Simulation summary

monoclinic HfO2 (space group P21/c), C on O's site next to Mg on Hf's site, charge 0, spin 1, on the O site with 3 Hf at a mean 2.08 Å, about C1 symmetry, nucleus: O with 3 Hf at 2.13 to 2.18 Å and 1 Mg at 2.29 Å, 2.68 Å from the atom with the most spin
functional: r²SCAN on HSE06 geometries
remark: the ground state is unsure; in a test radical the isotropic part was over 25% off the all-electron value
¹⁷O hyperfine coupling (A_xx + A_yy + A_zz)/3: -12.6 MHz
axial component of the ¹⁷O hyperfine tensor, (A∥ − A_iso)/2: -2.85 MHz

CH3CH2I* → CH3CHI* + H* on Rh(111) already carrying 9.9 × 10¹⁴ CO/cm², slab cell with a surface area of 1.01 nm²
functional: r²SCAN+rVV10//rev-vdW-DF2
remark: not checked against measurements; the layer rearranges into a higher form than its reference, and a lower one may exist; an adsorbed state may be short-lived; the slab's lower magnetic state isn't used
ΔE_r (each adsorbed species calculated separately): 0.66 eV

H-covered Si(001)-2×1, strained by +3.0% in its plane, reaction BH3(g) + H* → BH2* + H2(g) (exchange with a surface group; the two bonds swap partners) at a surface Si atom, in-plane supercell area 2.51 nm²
functional: RPBE//r²SCAN+rVV10
remark: not checked against measurements; a higher saddle may lie on the way; the saddle covers only a later part of the step; the saddle covers only part of the step
reverse activation energy from the adsorbed products: 0.03 eV

α-cristobalite SiO2(101) with 4.9 single silanols per nm², band of the O-H stretch of hydrogen-bonded OH bonded to Si (the highest in wavenumber of 4 such; one mode per cell) at the reacting site before the step Si-O-H* + HfCl4 → Si-O-HfCl3* + HCl (earlier: SiCl4 binds at O-H and loses Cl as HCl, then H2O replaces the grafted group's Cl with OH, releasing HCl (three times)), 1.6 nm² cell
functional: r²SCAN+rVV10
remark: not checked against measurements
infrared intensity per cell for polarization perpendicular to the surface: 130 km/mol

amorphous In-Zn oxide (In:Zn = 5:1), 60 In atoms, defect-free, quenched sample 6
functional: r2SCAN
remark: such values missed their lab check, which had only other elements; a learned potential made the glass
mean absolute C_Q(¹¹⁵In) (all sites): 209 MHz
mean indium-115 quadrupolar coupling magnitude C_Q for the 29 atoms with 5 oxygen nearest neighbours: 212 MHz
mean indium-115 quadrupolar coupling magnitude C_Q for the 29 atoms with 6 oxygen nearest neighbours: 203 MHz

bare Ge(111), with adatoms and rest atoms (2×2), etch step Cl2(g) → 2 Cl (each on 1 Ge) (Cl2 breaking its Cl-Cl bond), A_cell = 1.66 nm²
functional: r²SCAN+rVV10
remark: its k-points omit Γ, so the gap may be too wide
calculated band gap of the thin slab before the reaction step, including surface states: 0.59 eV
calculated thin-slab band gap including surface states with the products adsorbed: 0.52 eV

wurtzite GaN (space group P63mc), Ag on Ga's site, charge 0, spin 1, about Cs symmetry
functional: PBEsol on HSE06 geometries
spin population summed over all Ag atoms: 0.45 electrons
spin population summed over all Ga atoms: 0.05 electrons
spin population summed over all N atoms: 1.50 electrons

amorphous oxide of In and Ga in the atomic ratio 3:1, O atom (neighbours Ga at 1.83 Å (which has 3 O), In at 2.13 Å (5 O), In at 2.13 Å (6 O); 2.98 Å from the defect) at an O vacancy with one H 3.9 Å away (charge 0; as H on metal; the missing O was bonded to 1 In and 2 Ga; the metals nearest to the vacant site are Ga at 1.4 Å, In at 2.2 Å, In at 2.5 Å, In at 2.6 Å and In at 3.6 Å)
functional: r2SCAN
remark: not checked against measurements; a learned potential made the glass; this form is never the stable one in HSE06
¹⁷O isotropic hfcc: -39.0 MHz
¹⁷O HFC tensor principal value of least magnitude: -27.1 MHz
¹⁷O hyperfine principal value (intermediate in magnitude): -27.6 MHz
principal value of A(¹⁷O) with the largest magnitude: -62.3 MHz

4H-SiC (space group P63mc), Cl on C's site next to interstitial F, 4H polytype, charge -1, spin 1/2, on the hexagonal site of C, about C1 symmetry, nucleus: Si with 4 C at 1.88 to 1.90 Å and 1 Si at 2.64 Å, 2.64 Å from the atom with the most spin
functional: r²SCAN on HSE06 geometries
remark: rough, as it's sensitive to the k-mesh; the isotropic part lacks core polarization
isotropic ²⁹Si hyperfine parameter A_iso: 1.60 MHz
²⁹Si anisotropic HFCC A_aniso (A∥ = A_iso + 2A_aniso): -1.37 MHz

cubic diamond (C), Va_C-mediated Te_C diffusion, path: the lowest for long-range travel, charge 0
functional: HSE06
remark: depends on the cell's size
barrier height for migration: 10.95 eV

bare Cu(111), C atom (in CH3; bonded to 3 H, and to 3 Cu of the surface) of the adsorbed product of the step InMe3 → InMe2* + Me*, coverage 1.14 per nm²
functional: r²SCAN on r²SCAN+rVV10 geometries
remark: the product may have lower forms
C Bader charge (ground state): -0.47 e
QTAIM charge of C in the presence of the core hole, including the hole's charge: -1.20 e
Bader electrons gained by the adsorbate upon core-hole creation (overestimates the charge transfer): 0.67

CH3CH(CH3)OH* → CH3C(CH3)OH* + H* on Cp-precovered Mo(110) (2.3 Cp/nm²), slab cell with a surface area of 1.75 nm²
functional: r²SCAN+rVV10//rev-vdW-DF2
remark: the same calculation in rev-vdW-DF2 missed its lab check on clean surfaces' barriers
activation energy (E_a) relative to the adsorbed reactant state: 1.02 eV